## bare Cu(111) versus amorphous SiO2 with 4.1 OH per nm², initial uptake of Si(NCO)4 with no inhibitor, precursor at 10 Pa
transition-state theory on r2SCAN+rVV10 (no better than guessing on published processes) results
remark: this method missed its lab check on sticking probabilities; first steps on ideal surfaces, not a film's selectivity; one patch of a glass that a learned potential made; the limits are for a further step that takes 1 s or no time; the reference surface relaxed to a lower form; the slab has a lower form; this approach missed its lab check on selectivity; uptake on Cu(111) may be too high
lower limit of log10 of the uptake rate on Cu(111) over that on SiO2 (350 °C): -1.3
upper limit of log10 of the uptake rate on Cu(111) over that on SiO2 (350 °C): 0.5